Computed values

ωB97X-D3(BJ) predicts that gaseous C2F⁻ (singlet, anion of: fluoroethynyl radical) has a d(C–C) of 1.236 Å, a bond length r(C-F) of 1.336 Å and a C-C-F angle of 180 degrees.

ωB97X-D3(BJ) gives gaseous CHF=CH⁻ (singlet, anion of: 2-fluorovinyl radical) a d(C–C) of 1.311 Å, a shortest C–H bond distance of 1.089 Å, a max. C-H bond distance of 1.104 Å and a bond length r(C-F) of 1.475 Å.